Simulation summary

When a (110) superlattice of perovskite SrTiO3 and CaTiO3 (3 and 1 cation planes in turn, stress-free) is calculated with DFT (LDA) (remark: not checked against measurements), the ΔEf w.r.t. 0.75 SrTiO3 + 0.25 CaTiO3 (both perovskite) is 46.9 meV per formula unit.